First-principles data

α-cristobalite SiO2(101) with 4.9 single silanols per nm², etch step (*O)3Ge(OH) + HF(g) + H2O(g) → (*O)3GeF + H2O(g) + H2O(g) (HF replacing OH, with H2O as the proton's relay; Ge in place of the reacting Si atom), 1.63 nm² cell | HSE06-D3(BJ)//r2SCAN+rVV10 with a ωB97M-V cluster correction (remark: not checked against measurements) | co-adsorption energy of the two reactant molecules (negative if bound): -1.21 eV | reaction energy ΔEr (free reactants → free products): -0.10 eV | ΔE (separated reactants → adsorbed products): -1.12 eV | energy required to desorb both gaseous products: 1.02 eV
(2×1) Ge(100) with one hydrogen atom chemisorbed on each atom of the surface dimers, etch step (*Ge)GeF3 + HF(g) + H2O(g) → *GeH + GeF4(g) + H2O(g) (HF breaking the last Ge-Ge back bond, with H2O as the proton's relay; once the site has reacted with 2 HF), 1.28 nm² supercell | r2SCAN+rVV10 (remark: not checked against measurements) | co-adsorption energy of the two reactant molecules (negative if bound): -1.07 eV
NH2/NH-terminated β-Si3N4(0001) (6.0 NH2/nm², 6.0 NH/nm²), etch step (*N)2(*NH)TiF + HF(g) + H2O(g) → (*N)2TiF2···*NH2 + H2O(g) (HF adding across the Ti-N back bond (to *NH), with H2O as the proton's relay; Ti in place of the reacting Si atom), 1.50 nm² supercell | rev-vdW-DF2//r2SCAN+rVV10 (remark: not checked against measurements) | co-adsorption energy of the two reactant molecules (negative if bound): -1.22 eV | reaction energy ΔEr (free reactants → free products): -0.88 eV | ΔE (separated reactants → adsorbed products): -1.14 eV | energy required to desorb the volatile reaction product: 0.26 eV
Si0.5Ge0.5(100)-2×1 capped with one H per dimer atom, etch step (*Ge)(*GeH)(*Si)SiH + HF(g) + HF(g) → (*Ge)(*GeH)(*Si)SiF + HF(g) + H2(g) (HF replacing H, with a second HF as the proton's relay), initial Si site coordination: 1 H at 1.49 Å + 1 Si at 2.36 Å + 2 Ge at 2.40/2.45 Å, A_cell = 1.22 nm² | RPBE//r2SCAN+rVV10 (remark: not checked against measurements; one random arrangement of the alloy) | co-adsorption energy of both molecules before reaction (negative if bound): -0.02 eV | reaction energy ΔE = E(separated products) − E(separated reactants): -0.87 eV | ΔE_rxn (separated reactants → adsorbed products, before desorption): -0.90 eV | E_des of both gaseous products: 0.03 eV
Si(111) terminated with one H per outermost Si atom, etch step (*Si)SiH2(OH) + HF(g) + H2O(g) → *SiH + H2O(g) + SiH2F(OH)(g) (HF breaking the last Si-Si back bond, with H2O as the proton's relay), surface unit cell of 1.15 nm² | ωB97M-V//r2SCAN+rVV10 (remark: not checked against measurements) | co-adsorption energy of both molecules before reaction (negative if bound): -0.88 eV | reaction energy ΔE = E(separated products) − E(separated reactants): -1.31 eV | ΔE_rxn (separated reactants → adsorbed products, before desorption): -1.74 eV | E_des of both gaseous products: 0.43 eV
hydroxylated (-111) surface of monoclinic HfO2, with 2.3 terminal OH, 2.3 bridging OH and 2.3 H2O per nm², etch step *Hf + *OH + HCl(g) + H2O(g) → *Hf-Cl + H2O(g) + H2O(g) (HCl turning OH into H2O, with H2O as the proton's relay), surface unit cell of 1.31 nm² | HSE06-D3(BJ)//r2SCAN+rVV10 (remark: not checked against measurements) | co-adsorption energy of both molecules before reaction (negative if bound): -1.33 eV | reaction energy ΔE = E(separated products) − E(separated reactants): -0.55 eV | ΔE_rxn (separated reactants → adsorbed products, before desorption): -2.06 eV | E_des of both gaseous products: 1.51 eV
amorphous Si2N2O with 1.7 NH2, 3.4 OH and 3.4 NH per nm², etch step (*NH)(*O)SiF2 + HF(g) + H2O(g) → (*O)SiF3···*NH2 + H2O(g) (HF adding across the Si-N back bond, with H2O as the proton's relay; once the site has reacted with 1 HF), at the Si that starts bonded to F at 1.58, F at 1.60, O at 1.62 and N at 1.68 Å, 1.18 nm² cell | RPBE//r2SCAN+rVV10 (remark: not checked against measurements; one patch of a glass that a learned potential made; one site of one small amorphous model; the surface is metastable, as it has a lower form) | co-adsorption energy of the two reactant molecules (negative if bound): -0.54 eV